Ca5Si2N6 (No. 15) by DFT-r2SCAN => ρ 3.07 g cm⁻³, energy above the lowest-energy combination of other phases -31 meV/atom, crystal binding energy relative to isolated atoms 5.08 eV atom⁻¹
LiTiVO4 (P43) by r2SCAN+U => volume 10.4 A^3/atom
Ho4C2As (No. 63) by DFT-r2SCAN => bandwidth of hyperbolic dispersion 0.00 eV, CIELAB chroma 1, CIE L* 67, a* 0.00, color coordinate b* -1, integrated solar absorptance A_sol of an optically flat surface 63 %
zincblende ZnPo by Meep, on r2SCAN with the gap of HSE06 => wire-grid PER at 193 nm 21.1 dB, wire grid polarizer transmission (193 nm) 31 %
rhombohedral FeBiO3 (No. 161) by DFT-r2SCAN (remark: without LO-TO splitting) => maximum zone-center phonon frequency (no LO-TO splitting) 630 cm^-1 [lab value: highest zone-centre phonon = 598.84 cm⁻¹ (R3c, E mode, highest Raman-active mode)]
Y6Ca2SrO12 (No. 174) by DFT-r2SCAN => magnetic moment 0.00 μ_B/atom
La2Ni4ZnSi3 (P-4m2) by linear response in r2SCAN => electron-phonon coupling constant λ 0.45
Mg2SnF6 (P-31m) by r2SCAN+rVV10 => volume 13.3 A^3/atom